DFT results

Within ωB97M-V/SMD//B3LYP-D4, the aqueous oxidation of the Ge-Si bond of GeH2(OH)-SiH3 (a cluster model of SiGe) by ClO⁻ (3 further explicit waters, etchant at 1 mol/L, multistep oxidation) (remark: this method missed its lab check; no saddle was found, so a constrained structure stands in for it) is found to have a TS1 electronic energy relative to the free reactants (Ge-O bond forms) of -21.9 kJ/mol.

the aqueous cleavage of the Si-C bond of SiF3-CH=CH2 (a cluster model of a low-k film, as made or after a plasma) by F⁻ (1 M etchant, 3 more waters treated explicitly, associative channel) was studied in ωB97M-V/SMD//B3LYP-D4 (remark: this method missed its lab check; no saddle was found, so a constrained structure stands in for it), where its TS1 electronic energy relative to the free reactants (Si-F bond forms) equals -24.1 kJ/mol.

the aqueous cleavage of the Si-C bond of SiF3-CH=CH2 (a cluster model of a low-k film, as made or after a plasma) by acid hydrolysis with H3O⁺ (1 M etchant, 3 more waters treated explicitly, associative channel) was studied in ωB97M-V/SMD//B3LYP-D4 (remark: this method missed its lab check; no saddle was found, so a constrained structure stands in for it; probably too high, as the hydronium must stay beside the bond), where its TS1 electronic energy relative to the free reactants (Si-O bond forms) equals -2.5 kJ/mol.

Within ωB97M-V/SMD//B3LYP-D4, the aqueous cleavage of the Ge-Ge bond of GeH2-Ge on an edge of a ten-atom cage cut from germanium and capped with H, as on a (100) face (a cluster model of germanium) by F⁻ (3 further explicit waters, etchant at 1 mol/L, direct path with no adduct) (remark: this method missed its lab check; no saddle was found, so a constrained structure stands in for it) is found to have an electronic energy of the first transition state relative to the separated reactants (Ge-F forms and Ge-Ge breaks) of 72.2 kJ/mol and a ΔE‡_elec (separated reactants → TS2, Ge–O bond formation) of 78.8 kJ/mol.